Computed values

r²SCAN+rVV10 gives C30H28F4N12O6 (space group P-1) a conduction-band density-of-states effective mass of 13 m₀, an effective density of states for electrons at T = 300 K of 1.2e+21 cm^-3, an energy separation to the next conduction band of 1.34 eV, an effective mass (holes) of 10 m₀, a DOS effective mass m*_DOS (holes) of 6.3 m₀ and a NV (300 K) of 4e+20 cm^-3. r²SCAN+rVV10 gives ordered FrI0.75Cl0.25 (space group No. 65) a conduction-band density-of-states effective mass of 0.33 m₀, an effective density of states for electrons at T = 300 K of 4.7e+18 cm^-3, an energy separation to the next conduction band of 0.63 eV, an effective mass (holes) of 6.4 m₀, a DOS effective mass m*_DOS (holes) of 7.4 m₀ and a NV (300 K) of 5e+20 cm^-3. r²SCAN+rVV10 gives 2H-CrS2 (space group P63/mmc) a conduction-band density-of-states effective mass of 11 m₀, an effective density of states for electrons at T = 300 K of 8.9e+20 cm^-3, a gap to the next-higher conduction band in the same spin channel of 0.00 eV, an effective mass (holes) of 5.6 m₀, a DOS effective mass m*_DOS (holes) of 8.9 m₀ and a NV (300 K) of 6.7e+20 cm^-3. r2SCAN meta-GGA gives Ba2AuO3 (space group No. 63) a conduction-band density-of-states effective mass of 2.1 m₀, an effective density of states for electrons at T = 300 K of 7.6e+19 cm^-3, an energy separation to the next conduction band of 0.00 eV, an effective mass (holes) of 5.0 m₀, a DOS effective mass m*_DOS (holes) of 9.6 m₀ and a NV (300 K) of 7.4e+20 cm^-3. r2SCAN meta-GGA gives RbKHgO2 (space group No. 107) a conduction-band density-of-states effective mass of 3.2 m₀, an effective density of states for electrons at T = 300 K of 1.5e+20 cm^-3, an energy separation to the next conduction band of 1.72 eV, an effective mass (holes) of 3.8 m₀, a DOS effective mass m*_DOS (holes) of 7.0 m₀ and a NV (300 K) of 4.6e+20 cm^-3. r²SCAN+rVV10 predicts that C10H14CoN8O2 (space group No. 2) has a conduction-band density-of-states effective mass of 15 m₀, an effective density of states for electrons at T = 300 K of 1.5e+21 cm^-3, a gap to the next-higher conduction band in the same spin channel of 1.40 eV, an effective mass (holes) of 32 m₀, a DOS effective mass m*_DOS (holes) of 15 m₀ and a NV (300 K) of 1.5e+21 cm^-3. r2SCAN meta-GGA predicts that CuHgSBr (space group No. 55) has a conduction-band density-of-states effective mass of 0.26 m₀, an effective density of states for electrons at T = 300 K of 3.2e+18 cm^-3, an energy separation to the next conduction band of 0.71 eV, an effective mass (holes) of 1.5 m₀, a DOS effective mass m*_DOS (holes) of 4.1 m₀ and a NV (300 K) of 2.1e+20 cm^-3. r2SCAN meta-GGA gives KHg2InF8 (space group No. 2) a conduction-band density-of-states effective mass of 0.55 m₀, an effective density of states for electrons at T = 300 K of 1e+19 cm^-3, an energy separation to the next conduction band of 2.25 eV, an effective mass (holes) of 5.4 m₀, a DOS effective mass m*_DOS (holes) of 6.7 m₀ and a NV (300 K) of 4.4e+20 cm^-3. r²SCAN+rVV10 gives Ba5As2O2 (space group Fmmm) a conduction-band density-of-states effective mass of 0.33 m₀, an effective density of states for electrons at T = 300 K of 4.8e+18 cm^-3, an energy separation to the next conduction band of 0.22 eV, an effective mass (holes) of 0.88 m₀, a DOS effective mass m*_DOS (holes) of 2.2 m₀ and a NV (300 K) of 8.3e+19 cm^-3. r2SCAN meta-GGA predicts that PbMg6O8 (space group No. 225) has a conduction-band density-of-states effective mass of 0.38 m₀, an effective density of states for electrons at T = 300 K of 5.8e+18 cm^-3, an energy separation to the next conduction band of 3.33 eV, an effective mass (holes) of 2.1 m₀, a DOS effective mass m*_DOS (holes) of 11 m₀ and a NV (300 K) of 8.8e+20 cm^-3. r²SCAN+rVV10 gives Tl2TcI4Cl2 (space group No. 12) a conduction-band density-of-states effective mass of 1.2 m₀, an effective density of states for electrons at T = 300 K of 3.1e+19 cm^-3, a gap to the next-higher conduction band in the same spin channel of 0.36 eV, an effective mass (holes) of 0.88 m₀, a DOS effective mass m*_DOS (holes) of 1.6 m₀ and a NV (300 K) of 5.3e+19 cm^-3. r²SCAN+rVV10 predicts that NH4ZrF5·H2O (space group No. 14) has a conduction-band density-of-states effective mass of 27 m₀, an effective density of states for electrons at T = 300 K of 3.5e+21 cm^-3, an energy separation to the next conduction band of 0.00 eV, an effective mass (holes) of 33 m₀, a DOS effective mass m*_DOS (holes) of 24 m₀ and a NV (300 K) of 3e+21 cm^-3. r²SCAN+U gives LiCrW2O8 (space group No. 15) a conduction-band density-of-states effective mass of 6.9 m₀, an effective density of states for electrons at T = 300 K of 4.6e+20 cm^-3, a gap to the next-higher conduction band in the same spin channel of 0.13 eV, an effective mass (holes) of 10 m₀, a DOS effective mass m*_DOS (holes) of 9.8 m₀ and a NV (300 K) of 7.7e+20 cm^-3. r2SCAN meta-GGA predicts that CuP3O9 (space group No. 19) has a conduction-band density-of-states effective mass of 11 m₀, an effective density of states for electrons at T = 300 K of 8.6e+20 cm^-3, a gap to the next-higher conduction band in the same spin channel of 0.00 eV, an effective mass (holes) of 16 m₀, a DOS effective mass m*_DOS (holes) of 7.2 m₀ and a NV (300 K) of 4.9e+20 cm^-3. r²SCAN+rVV10 gives CsSr2PuCl8 (space group No. 47) a conduction-band density-of-states effective mass of 11 m₀, an effective density of states for electrons at T = 300 K of 8.5e+20 cm^-3, a gap to the next-higher conduction band in the same spin channel of 0.00 eV, an exchange splitting between the conduction band minima of the two spin channels of 1.66 eV, an effective mass (holes) of 12 m₀ and a DOS effective mass m*_DOS (holes) of 8.3 m₀. r2SCAN meta-GGA gives HoHP4O12 (space group P21/c) a conduction-band density-of-states effective mass of 0.55 m₀, an effective density of states for electrons at T = 300 K of 1e+19 cm^-3, an energy separation to the next conduction band of 0.78 eV, an effective mass (holes) of 47 m₀, a DOS effective mass m*_DOS (holes) of 20 m₀ and a NV (300 K) of 2.3e+21 cm^-3.